Computed values

TlTi2C MAX phase, electrons / r2SCAN + spin-orbit coupling (remark: The undoped crystal's own electrons and holes change the coefficient by 10 μV/K or more up to 10²¹ per cm³ at 300 K, up to 10²¹ at 600 K and up to 10²¹ at 900 K, and the second set's often at heavier doping and lower temperature too. Those values, of which some even have their sign reversed, hang on the overlap, and on giving electrons and holes the same relaxation time. r2SCAN can close a real gap. HSE06 gives these bands no gap) / Seebeck coefficient at 300 K (doping 1e+18 per cm³) 10 μV/K / Seebeck coefficient at 300 K (doping 1e+19 per cm³) 10 μV/K / Seebeck coefficient at 300 K (doping 1e+20 per cm³) 10 μV/K / Seebeck coefficient at 300 K (doping 1e+21 per cm³) 9 μV/K
MgP2 (Cmce), holes / HSE06 + spin-orbit coupling / Seebeck coefficient at 300 K (doping 1e+18 per cm³) 453 μV/K / Seebeck coefficient at 300 K (doping 1e+19 per cm³) 259 μV/K / Seebeck coefficient at 300 K (doping 1e+20 per cm³) 103 μV/K / Seebeck coefficient at 300 K (doping 1e+21 per cm³) 33 μV/K